rev-vdW-DF2 run on Ge6AsNO8F6 (R3) finished: energy of formation = -1.5 eV per atom
r²SCAN run on NbFe2In (Fm-3m), (110)-oriented surface, 6.4 Å film finished: density of states within about 0.2 eV of the Fermi level = 0.945 states/eV per atom, spin polarisation near the Fermi level = -21.83 %, largest spin moment on one atom = 2.937 μB
rVV10 run on Ga6Te5Se (Cm), 2D slab, 2 layers finished: cleavage energy = 0.4 J/m²
HSE06 run on MgRhCu2 (P4/mmm) finished: density of states within about 0.4 eV of the Fermi level = 0.339 states/eV per atom
vdW-DF-cx run on Ti3NiS6 (R-3) finished: density of states within about 0.4 eV of the Fermi level = 0.460 states/eV per atom
r²SCAN run on VB3 (C2/m), (001)-oriented surface, 5.5 Å film finished: surface energy = 2.7 J/m²
PET-OMAD-S (machine-learned potential) run on Sr6Se2TeS3 (Cm) finished: transverse speed of sound in a polycrystal = 2.576 km/s, elastic Debye temperature = 276.5 K
HSE06 run on CsNaC2 (Pbcm), N substituting for C (5-fold site), 1 in 16 finished: calculated widest gap near the Fermi level = 3.770 eV, calculated gap between filled and empty levels = 0.171 eV, net spin moment of the cell = 1 μB, largest spin moment on one atom = 0.077 μB
PBEsol run on LaSbP2 (Cm), (010)-oriented surface, 11.9 Å film (remark: doubtful: the gap is so narrow that the bands may be crossed or inverted) finished: calculated band gap = 0.1 eV
r²SCAN run on La4GeAs2 (I-42d), copper on the germanium site (Cu_Ge), 1 in 4 finished: substitution energy = 2.3 eV
HSE06 run on HfSiO4 (I41/amd), In substituting for Si, 1 in 8 (remark: doubtful: the k-mesh, or the interpolation on it, may be too coarse) finished: net spin moment of the cell = 0.254 μB, largest spin moment on one atom = 0.019 μB
r²SCAN+rVV10 run on SnO (Pca21) finished: density = 5.900 g/cm³, mean distance to the nearest neighbour = 2.108 Å, lattice constant a = 5.338 Å, lattice constant b = 5.611 Å, lattice constant c = 5.063 Å, mean distance from Sn to its 3 nearest neighbours = 2.118 Å [observed: SnO (tP4, P4/nmm): density 6.45 g/cm³]
HSE06 run on KNaTa2O6 (Amm2) finished: calculated widest gap near the Fermi level = 3.715 eV, calculated gap between filled and empty levels = 3.715 eV
PBEsol run on SrTiF6 (Fm-3m), indium on the titanium site (In_Ti), 1 in 4 finished: calculated widest gap near the Fermi level = 4.829 eV, calculated gap between filled and empty levels = 0.000 eV
HSE06 run on MgPt2Si2 (C2/m), (010) surface, 6.8 Å film finished: density of states within about 0.2 eV of the Fermi level = 0.346 states/eV per atom
SG4 run on WPd8 (I4/mmm), (110) surface, 11.6 Å film finished: density of states within about 0.2 eV of the Fermi level = 0.837 states/eV per atom
r²SCAN run on SrIrSi (P213), (001)-oriented surface, 9.7 Å film finished: density of states within about 0.2 eV of the Fermi level = 0.392 states/eV per atom
HSE06+D3(BJ) run on Ta3Te2 (I4/mmm) finished: density of states within about 0.2 eV of the Fermi level = 0.406 states/eV per atom
TASK run on IrSbTe (P213), (001)-oriented surface, 6.4 Å film finished: calculated band gap = 0.6 eV
LDA run on Pb2CdSeTe2 (P3m1), neutral tellurium monovacancy (V_Te) (next to 3 Cd and 3 Pb), 24-atom cell, from the pure elements (remark: doubtful: it includes the strain energy of another functional's geometry) finished: defect formation energy = 2.1 eV
WC run on Y4AgZn (P4/mmm) finished: density of states within about 0.2 eV of the Fermi level = 1.409 states/eV per atom
r²SCAN+rVV10 run on Y2CrAgC (P4/mmm), indium on the silver site (In_Ag), 1 in 6 finished: density of states within about 0.4 eV of the Fermi level = 0.372 states/eV per atom, spin polarisation near the Fermi level = -2.55 %, net spin moment of the cell = 15.38 μB, largest spin moment on one atom = 2.582 μB
PET-OMat-S (machine-learned potential) run on In2SnBr2I2 (P-1), neutral Sn-on-In antisite, 35-atom cell, from the pure elements finished: defect formation energy = 0.8 eV
r²SCAN run on Sc3GeTe2 (C2/c), nickel on the germanium site (Ni_Ge), 1 in 6 finished: density of states within about 0.4 eV of the Fermi level = 0.385 states/eV per atom